Calculations on a vacancy of O at the head-to-tail 90° domain wall on (011) in polar orthorhombic (Pca21) HfO2 (a twin that exchanges b and c, by the operation (a,c,b), charge 0, defect at (0.25, 0.75, 0.25) of the non-polar parent's cell, O site 3-fold in one domain and 4-fold in the other, one defect per 74 Å² of wall, wall moving with oxygen staying in its cation tetrahedron) with LDA on r²SCAN+rVV10 geometries (remark: not checked against measurements) yield an activation energy for motion of an equal area of pristine domain wall of 0.088 eV. Calculations on chromium substituted on the hafnium site at the 180° domain wall on (010) in ferroelectric Pca2_1 Hf₀.₅Zr₀.₅O₂ (X_2^- mode changes sign across the DW, polar layers unshifted (locally Pbca), [001] layered cation ordering, q = -1, site (0, 0, 0) in the nonpolar reference cell, 1 defect/53 Å² of DW, DW motion by O shifts across the cation plane) with r²SCAN+rVV10 (remark: not checked against measurements) yield an activation energy for motion of an equal area of pristine domain wall of 0.743 eV. With r²SCAN+rVV10, we obtain for an O vacancy at the 180° domain wall on (110) in tetragonal PbTiO₃ (a and b fixed to the SrTiO₃ lattice, q = +2, defect site (0.5, 0.5, 0) in the paraelectric reference cell, 91 Å² of wall per defect) (remark: not checked against measurements) an activation energy for motion of an equal area of pristine domain wall of 0.339 eV. Calculations on lutetium substituted on the hafnium site at the 180° domain wall on (010) in ferroelectric Pca2_1 Hf₀.₅Zr₀.₅O₂ (X_2^- mode changes sign across the DW, polar layers unshifted (locally Pbca), [001] layered cation ordering, q = -1, site (0, 0, 0) in the nonpolar reference cell, 1 defect/53 Å² of DW, DW motion by O shifts across the cation plane) with LDA on r²SCAN+rVV10 geometries (remark: not checked against measurements) yield an activation energy for motion of an equal area of pristine domain wall of 0.766 eV. Calculations on F on the O site at the 180° domain boundary on the (21-30) plane in wurtzite ZnO (kinked IDB*, kink spacing 2½ cells, migrating by kink motion, charge state +1, one defect per 89 Å² of wall) with r²SCAN on r²SCAN+rVV10 geometries (remark: not checked against measurements) yield an activation energy for motion of an equal area of pristine domain wall of 0.486 eV. With HSE06 on r²SCAN+rVV10 geometries, we obtain for niobium substituted on the hafnium site at the 180° domain wall on (100) in ferroelectric Pca2_1 HfO₂ (tetragonal component reversed, polar layers kept in register, charge +1, site (0, 0, 0) in fractional coordinates of the non-polar parent cell, 51 Å² of wall for each defect, switching path with O crossing the cation plane) (remark: not checked against measurements) an activation energy for motion of an equal area of pristine domain wall of 0.097 eV. With r²SCAN+rVV10, we obtain for La in place of Hf at the 180° domain wall on (010) in polar orthorhombic (Pca21) HfO2 (with the tetragonal pattern kept and the polar layers in register, at -2% biaxial strain across the polar axis, charge -1, defect at (0, 0, 0) of the non-polar parent's cell, one defect per 52 Å² of wall, wall moving with oxygen staying in its cation tetrahedron) (remark: not checked against measurements) an activation energy for motion of an equal area of pristine domain wall of 0.163 eV.